Calculated properties

Calculations on (Ga_Mg)_2(V_Mg)_1 in rock-salt MgO, 16-f.u. cell (lowest arrangement found, stress-free, space group I4/mmm, pseudocubic axes a ≤ b ≤ c) with PBEsol on r2SCAN+rVV10 geometries (remark: this method missed its lab check) yield an optical permittivity along a of 3.29, an optical permittivity along b of 3.29 and an optical permittivity along c of 3.35. With PBEsol + non-self-consistent spin-orbit coupling on rescaled r2SCAN geometries, we obtain for a free-standing (010) slab, 0.8 nm thick, of Ru2Si in #62 (4 atomic layers, 300 K, current along [001]) (remark: not checked against measurements) a ballistic conductance per width of 3.03 G₀/nm, a ballistic conductance per cross-sectional area of 0.294 ×10¹⁵ S/m², a ratio to the bulk's ballistic conductance per area of 0.577 and a ratio to the bulk's conductivity (at the same constant relaxation time) of 0.393.